Computed values

beta-BiI in C2/m, (100) surface / r²SCAN+rVV10 / specific surface energy: 0.17 J m-2
Cd2Te3O8 in #1, (1 0 1) surface / r2SCAN meta-GGA / specific surface energy: 0.29 J m-2
WC-type OsB, (10-10) surface / GGA-PBEsol / specific surface energy: 3.31 J m-2
AlSb in #223, (1 1 0) surface / r²SCAN+rVV10 / specific surface energy: 0.45 J m-2
WMoTe4 in #187, (10-13) surface / r²SCAN+rVV10 (remark: may be polar) / specific surface energy: 0.78 J m-2
Rb2Cu3Se3 in #63, (0 2 1) surface / r²SCAN+rVV10 / specific surface energy: 0.25 J m-2
NiBeSi in #62, (0 1 0) surface, non-spin-polarized / GGA-PBEsol / specific surface energy: 1.47 J m-2
Bi2SeS2 in Pnma, (100) surface / r²SCAN+rVV10 / specific surface energy: 0.29 J m-2